Calculated properties

- hydroxylated (-111) surface of monoclinic HfO2 with 2.3 terminal and 2.3 bridging OH groups per nm², N atom (in C6H17HfN3; bonded to 2 C and Hf, and to Hf of the surface; N-C 1.48 Å, N-Hf 2.18 Å, N-surface Hf 2.39 Å) of the adsorbed product of the step O-Hf(NMe2)3* + O → O-Hf(NMe2)2(NMeCH2)* + OH (earlier: Hf(NMe2)4 binds at O-H and loses NMe2 as HNMe2), coverage 0.76 per nm²: PBEsol ΔSCF on r2SCAN+rVV10 geometries (remark: not checked against measurements; the product may have lower forms) N 1s binding energy minus that of N bonded to 2 C and one Hf in Hf(NMe2)4 gas 0.23 eV